Compound, Case, Functional, Remark, "Slab energy in excess of the bulk crystal and free H2O at 0 K, divided by the total area of both surfaces [J/m2]", Energy with respect to the bulk monoclinic (P21/c) phase and isolated H2O at 0 K [meV per cation]
vacuum-separated HfO2 (101) slab containing 8 cation planes and constructed from the non-centrosymmetric orthorhombic structure (space group Pca2_1), "polar axis c, with 3 H2O taken up on each face per 36 Å² cell", r2SCAN on r2SCAN+rVV10 geometries, not checked against measurements; includes the effect of the field from its faces' net charge; it may have no barrier to the lower form; only metastable, 0.029, 69.9